Computed values

r²SCAN gives a Mo-on-Hf substitution in baddeleyite-type hafnium(IV) oxide (overall spin moment 1 μB when the defect charge is +1, 2 μB when it is 0) (remark: the host also self-traps holes; such values missed their lab check) an emission width at 0 K (hole capture at charge 0) of 0.50 eV.
HSE gives Bi on Si's site in beta-Si3N4 (P63/m) (net spin 0 μB at charge +1 and 1 μB at charge 0) (remark: one charge is never the lowest (negative U); such values missed their lab check) an emission width at 0 K (electron capture at charge +1) of 0.62 eV and an emission width at 0 K (hole capture at charge 0) of 0.58 eV.